Simulation summary

OFR2 gives monoclinic Hf1 Mo8 Nb2 (C2/m) an electronic DOS in a window of about ±0.4 eV centered on the Fermi energy of 0.603 states/eV per atom.
hybrid DFT (HSE06) gives a cobalt-on-nickel substitution (CoNi) in triclinic Al3 Ni1 Y3 (P-1) (sublattice concentration 1/4) an electronic DOS in a window of about ±0.4 eV centered on the Fermi energy of 0.601 states/eV per atom.
DFT (LDA) gives orthorhombic C1 Rh2 Ru1 Y1 (Cmmm) an electronic DOS in a window of about ±0.4 eV centered on the Fermi energy of 0.555 states/eV per atom.
SOGGA11 predicts that hexagonal Ba5 Bi3 (P63/mcm) has an electronic DOS in a window of about ±0.4 eV centered on the Fermi energy of 0.515 states/eV per atom.